Task: estimate the TASK on r2SCAN geometries result for P63mc GaN containing 2.7×10²¹ cm⁻³ of Hf_Ga substitutional defects (6.25% of Ga sites) (periodically repeated neutral dopants, lattice constants fixed at the undoped r2SCAN values, no SOC) (remark: the same calculation in HSE06 missed its lab check; the Fermi level is uncertain).
Answer: Fermi level position with respect to the valence band edge (E$_{F}$ − E$_{v}$) 4.818 eV and shift of the absorption edge to higher energy 2.162 eV